Calculations on VFeSb (space group F-43m) with AM05 yield an E_f of -0.2 eV per atom.
With PET-OMat-S (machine-learned potential), we obtain for Ta2Sn (space group P63/mmc) an E_f of 0.2 eV per atom.
With BEEF-vdW, we obtain for Fe8Ga2AlZn intermetallic (space group P-1) (remark: doubtful: it includes the strain energy of another functional's geometry) an E_f of -0.1 eV per atom.
With DFT-r2SCAN, we obtain for Rb2PN5 (space group Fmmm) an E_f of -0.1 eV per atom.
Calculations on CaVBr5Cl (space group P1) with r²SCAN+rVV10 yield an E_f of -1.7 eV per atom.
Calculations on TlKHgTe (thallium potassium mercury telluride) (space group F-43m) with DFT-PBEsol yield an E_f of -0.4 eV per atom.
With DFT-HSE06, we obtain for MoPt3 intermetallic (space group P4/mmm) an E_f of -0.3 eV per atom.
With optB88-vdW, we obtain for Hf2TaIr intermetallic (space group P4/mmm) (remark: doubtful: it includes the strain energy of another functional's geometry) an E_f of -0.5 eV per atom.
With PET-MAD-S 1.6+D3(BJ) (machine-learned potential), we obtain for ordered Cd0.25Hg0.25Zn0.5Se (space group R3m) an E_f of -0.6 eV per atom.
Calculations on ordered Ge0.625Si0.375 (space group Pm) with rev-vdW-DF2 (remark: doubtful: it includes the strain energy of another functional's geometry) yield an E_f of 0.0 eV per atom.
With r²SCAN+SOC, we obtain for ordered ZnS0.25Se0.25Te0.5 (space group Amm2) an E_f of -0.7 eV per atom.
With DFT-r2SCAN, we obtain for SrTiSb (strontium titanium antimonide) (space group I4/mmm) (remark: doubtful: a missing or small moment may come from starting with too little spin, or none) an E_f of -0.7 eV per atom.